DFT results

| compound | symmetry | theory | remark | result |
|---|---|---|---|---|
| ordered Sn<sub>0.25</sub>Ge<sub>0.25</sub>Si<sub>0.5</sub>O<sub>2</sub> | Cmm2 | DFT (LDA) | - | m<sub>h</sub>* (harmonic average over directions) 1.331 m_e |
| ordered FrRb<sub>3</sub>Te<sub>0.5</sub>Se<sub>1.5</sub> | Fmm2 | MS0 | - | m<sub>h</sub>* (harmonic average over directions) 2.041 m_e; mixing energy relative to FrRb<sub>3</sub>Te<sub>2</sub> and FrRb<sub>3</sub>Se<sub>2</sub> in the P-4m2 structure 4.989 meV atom⁻¹ |
| K3Ta2NbO9 | P-3m1 | MVS | doubtful | m<sub>h</sub>* (harmonic average over directions) 1.456 m_e |
| Ca2FeH6 | Fm-3m | DFT (LDA) | doubtful | m<sub>h</sub>* (harmonic average over directions) 9.155 m_e |
| ScHgRbF<sub>6</sub> | P312 | DFT-PBEsol | doubtful | m<sub>h</sub>* (harmonic average over directions) 6.637 m_e |
| ordered AlAs<sub>0.25</sub>Sb<sub>0.75</sub> | Pmm2 | optB88-vdW | doubtful | m<sub>h</sub>* (harmonic average over directions) 0.177 m_e |
| AlRbS<sub>2</sub> | Ama2 | SG4 | doubtful | m<sub>h</sub>* (harmonic average over directions) 2.344 m_e |
| Cd<sub>2</sub>Ag<sub>2</sub>Ba<sub>2</sub>S<sub>5</sub> | C2/m | DFT-PBEsol | - | m<sub>h</sub>* (harmonic average over directions) 0.435 m_e; G<sub>VRH</sub> 16.78 GPa; Young's modulus (Voigt–Reuss–Hill average) 44.87 GPa; highest Γ-point phonon frequency of the simulation cell 300.6 cm-1; VRH Poisson's ratio 0.337; polycrystalline P-wave velocity 3.477 km s⁻¹ |
| Mg2Be4S3Se3 | P3m1 | r²SCAN+rVV10 | - | m<sub>h</sub>* (harmonic average over directions) 0.563 m_e |
| Ge3Si | P-4m2 | LAK | - | m<sub>h</sub>* (harmonic average over directions) 0.136 m_e |
| CaZn3S2Se2 | Amm2 | DFT-PBEsol | - | m<sub>h</sub>* (harmonic average over directions) 0.424 m_e |
| Al<sub>2</sub>InYN<sub>4</sub> | I-4 | TPSS | doubtful | m<sub>h</sub>* (harmonic average over directions) 1.365 m_e |
| GaMgTlCl<sub>6</sub> | P312 | DFT-r2SCAN | - | m<sub>h</sub>* (harmonic average over directions) 0.736 m_e |
| LuCdAsS | R3m | DFT-PBEsol | - | m<sub>h</sub>* (harmonic average over directions) 1.171 m_e; G<sub>VRH</sub> 10.66 GPa; Young's modulus (Voigt–Reuss–Hill average) 29.93 GPa; second-order elastic constant C<sub>11</sub> 66.26 GPa; second-order elastic constant C<sub>12</sub> 41.00 GPa |
| ordered CdS<sub>0.2</sub>Se<sub>0.8</sub> | I-4 | PBEsol+D3(BJ) | - | m<sub>h</sub>* (harmonic average over directions) 0.150 m_e |
| Sr4SSe3 | P4/mmm | DFT-r2SCAN | - | m<sub>h</sub>* (harmonic average over directions) 0.496 m_e |